Simulation summary

* Mo2IrZn (#123), at the lattice parameters of Fe2IrZn: r²SCAN frequency of the lowest Γ-point optical mode (negative values denote imaginary frequencies) 129.7 cm-1
* TaCu3 (P63/mmc): PET-OMat-S (machine-learned potential) frequency of the lowest Γ-point optical mode (negative values denote imaginary frequencies) 32.77 cm-1
* anti-CdI2-type dititanium oxide, +1% strain applied along the [1-100] axis: GFN1-xTB (tight binding) frequency of the lowest Γ-point optical mode (negative values denote imaginary frequencies) 155.6 cm-1
* AuCu2In (P4/mmm): GGA-PBEsol frequency of the lowest Γ-point optical mode (negative values denote imaginary frequencies) 73.97 cm-1